Calculated properties

transition-state theory on r2SCAN+rVV10 gives the reaction Cu(dmap)2 → Cu(dmap)* + dmap* (Cu(dmap)2 = bis(1-dimethylamino-2-propoxo)copper) on bare TiN(100) slab (lateral cell area 1.78 nm², under 10 Pa of gas) (remark: this method missed its lab check on sticking probabilities; a higher saddle may lie on the way; a lower path may exist; a structure isn't fully relaxed; the adsorbed molecule has a nearly broken bond) a k_B T² d ln k/dT for the reaction from the adsorbed state at 250 °C of 0.78 eV, a log10 of the prefactor of the reaction from the adsorbed state in s⁻¹ at 250 °C of 13.0, a log10[k(250 °C)/s⁻¹] for the adsorbed precursor state reacting of 5.5 and a log10(r_fwd / s⁻¹) per site at 250 °C, reverse reaction neglected of 4.1.

transition-state theory on optB88-vdW//r2SCAN+rVV10 gives tricarbonyl(trimethylenemethane)ruthenium adsorbed on a full inhibitor layer of benzenethiol (bound by PhSH → C6H5S* + ½ H2; 1.9 per nm²) on bare Ru(0001) slab (1.57 nm² of surface per supercell) (remark: not checked against measurements; with estimated vibrations) a k_B T² d ln k_des/dT for molecular desorption at 250 °C of 0.57 eV, a lg(k_des/s⁻¹), molecular desorption, T = 150 °C of 10.7, a lg(k_des/s⁻¹), molecular desorption, T = 250 °C of 12.0 and a lg(k_des/s⁻¹), molecular desorption, T = 350 °C of 12.9.

transition-state theory on optB88-vdW//r2SCAN+rVV10 gives the reaction Ru(tmm)(CO)3 → RuC7H6O3* (in which the surface's O-H bond parts; Ru(tmm)(CO)3 = tricarbonyl(trimethylenemethane)ruthenium) at a full inhibitor layer of (dimethylamino)trimethylsilane (bound by SiMe3(NMe2) + H* → SiC3H9* + C2H7N; 3.1 per nm²), less one molecule per cell, on hydroxylated (-111) surface of monoclinic HfO2 with terminal and bridging OH coverages of 2.3 and 2.3 nm⁻², respectively (lateral cell area 1.31 nm², under 10 Pa of gas) (remark: not checked against measurements; the product can fall back, so it assumes a further step that takes 1 s; the reference layer relaxed to a lower form; with estimated vibrations) a log10 of the net rate per site in s⁻¹ at 150 °C, ignoring competing reactions of -11.7, a log10 of the net rate per site in s⁻¹ at 250 °C, ignoring competing reactions of -12.4 and a log10 of the net rate per site in s⁻¹ at 350 °C, ignoring competing reactions of -12.8.

transition-state theory on rev-vdW-DF2//r2SCAN+rVV10 gives the reaction [C4H7O2]* + Ru(tmm)(CO)3 → [C4H7O2]Ru(tmm)(CO)2* + CO (Ru(tmm)(CO)3 = tricarbonyl(trimethylenemethane)ruthenium) at a full inhibitor layer of butanoic acid (bound by nPrCOOH → C4H7O2* + ½ H2; 6.1 per nm²), less one molecule per cell, on bare Cu(111) slab (lateral cell area 1.48 nm², under 10 Pa of gas) (remark: not checked against measurements; an unconfirmed saddle; the separated products may be too high; with estimated vibrations) a log10 of the net rate per site in s⁻¹ at 150 °C, ignoring competing reactions of -27.2, a log10 of the net rate per site in s⁻¹ at 250 °C, ignoring competing reactions of -22.2 and a log10 of the net rate per site in s⁻¹ at 350 °C, ignoring competing reactions of -18.8.

optB88-vdW//r2SCAN+rVV10 gives the reaction O-[C5H10F3Si]* + HfCl4 → O-HfCl3* + [C5H10F3Si]Cl at a full inhibitor layer of (dimethylamino)dimethyl(3,3,3-trifluoropropyl)silane (bound by SiMe2(C2H4CF3)(NMe2) + H* → SiC5H10F3* + C2H7N; 2.1 per nm²) on a-SiO2 (4.1 OH/nm²) (1.45 nm² of surface per supercell) (remark: not checked against measurements; one patch of a glass that a learned potential made; the slab has a lower form) an apparent barrier (transition state vs. separated reactants) of 1.35 eV, a ΔE‡ (from the adsorbed state) of 2.09 eV, a final-state energy with products adsorbed, relative to reactants at infinite separation of -0.19 eV and a ΔE, separated reactants → separated products of 0.71 eV.

transition-state theory on r2SCAN+rVV10 gives the reaction Hf(NMe2)4 → C8H23HfN4* + H* (by C-H scission; Hf(NMe2)4 = tetrakis(dimethylamido)hafnium) at a full inhibitor layer of (3-aminopropyl)triethoxysilane (bound by APTES → SiC7H18NO2* + C2H5O*; 1.3 per nm²), less one molecule per cell, on bare W(110) (1.48 nm² cell, gas at 10 Pa) (remark: not checked against measurements; an unconfirmed saddle; with estimated vibrations) a k_B T² d ln k/dT for the reaction from the adsorbed state at 250 °C of 0.57 eV, a log10 of the prefactor of the reaction from the adsorbed state in s⁻¹ at 250 °C of 13.1, a log10[k(250 °C)/s⁻¹] for the adsorbed precursor state reacting of 7.6, a base-10 logarithm of the reverse rate coefficient in s⁻¹ at 250 °C of -0.7 and a log10 of the reactive sticking probability at 250 °C of 0.0.

transition-state theory on ωB97M-V//r2SCAN+rVV10 gives the reaction SiMe3(NMe2) → SiC4H12N* + CH3* (SiMe3(NMe2) = (dimethylamino)trimethylsilane) on clean a-Al2O3 surface (lateral cell area 1.11 nm², under 10 Pa of gas) (remark: r2SCAN+rVV10 missed its lab check on sticking probabilities; one patch of a glass that a learned potential made; the product can fall back, so it assumes a further step that takes 1 s) a log10 of the net rate per site in s⁻¹ at 150 °C, ignoring competing reactions of 0.3, a log10 of the net rate per site in s⁻¹ at 250 °C, ignoring competing reactions of 2.5, a log10 of the net rate per site in s⁻¹ at 350 °C, ignoring competing reactions of 3.5 and a log10 of the net rate per site in s⁻¹ at 450 °C, ignoring competing reactions of 1.9.

r2SCAN+rVV10 predicts that the reaction Si3H8 → SiH2(SiH3)* + SiH3* (opening one of the surface's Si-Si bonds) on hydrogen-terminated silicon (110) surface with one H atom on each topmost Si (1.25 nm² of surface per supercell) (remark: this method missed its lab check on barriers) has a ΔE‡ (from the adsorbed state) of 3.03 eV and an apparent barrier (transition state vs. separated reactants) of 2.70 eV.